Computed values

We ran r2SCAN+SOC on a neutral tellurium antisite on the phosphorus site in La4GePTe2 (P2/m, monoclinic) (32 atoms per supercell, pure elements as reference) (remark: doubtful: it includes the strain energy of another functional's geometry) and found that its energy of formation is 0.05 eV. We ran PET-OMat-S (machine-learned potential) on a neutral copper vacancy defect (9-fold site) in La3Cu4Zn7 (C2/m, monoclinic) (28 atoms per supercell, pure elements as reference) and found that its energy of formation is 0.60 eV.